First-principles data

With PBEsol, we obtain for the dilute limit of Mn doping in Ta$_{5}$HfC$_{6}$ in #12 a ΔH$_{sol}$(Mn on Hf site) of 1.37 eV, a solution energy of Mn on the Hf site at saturation of 1.58 eV and a Mn_Hf defect relaxation volume ΔV$_{rel}$ of -5.4 Å³.

Calculations on the dilute limit of Mn doping in Hf$_{3}$BN$_{2}$ in #71 with PBEsol yield a ΔH$_{sol}$(Mn on Hf site) of 3.23 eV, a solution energy of Mn on the Hf site at saturation of 3.45 eV and a Mn_Hf defect relaxation volume ΔV$_{rel}$ of -3.3 Å³.